Simulation summary

| compound | system | theory | remark | result |
|---|---|---|---|---|
| gas-phase dissociation EtCOMe⁺ → CH3CH2C(O)CH2⁺ (rearranged) + H | parent molecule: 2-butanone | ωB97M-V//ωB97X-D3(BJ) | not checked against measurements | dissociation energy at 0 K 1.31 eV |
| cleavage of Ir(CH2CHCH2)(CH2CCH2)* into Ir(CH2CHCH2)* and CH2CCH2* on IrSi(011) terminated by Si (axis convention b < a < c) | - | optB88-vdW//rev-vdW-DF2 | the same calculation in rev-vdW-DF2 missed its lab check | activation barrier from the adsorbed reactant 0.81 eV |